Q: What does DD-r²SCAN give for O on N's site in wurtzite AlN (space group P63mc) (net spin 1 μB at charge 0 and 0 μB at charge -1) (remark: one charge is never the lowest (negative U); such values missed their lab check)?
A: The vertical electron photoionization energy of the defect in charge state -1 is 2.58 eV and the E_em for hole capture at q = -1 (vertical, if radiative) is 4.06 eV.

Task: estimate the HSE06 on r²SCAN geometries result for an In atom (with a share of the trapped electrons; neighbours O at 2.12, 2.14 and 2.16 Å; nearest metal Ga at 2.74 Å; 1.78 Å from the defect) at an O vacancy (charge 0; the missing O was bonded to 2 In and 1 Ga; nearest metals In at 1.8 Å, Ga at 1.8 Å, In at 2.5 Å, Ga at 3.6 Å and Ga at 3.6 Å) in amorphous indium gallium oxide with an atomic In:Ga ratio of 1:2 (remark: such values missed their lab check, which had only other elements; a learned potential made the glass).
Answer: ¹¹⁵In nuclear quadrupole coupling constant (C_Q) -287 MHz and EFG asymmetry parameter η 0.52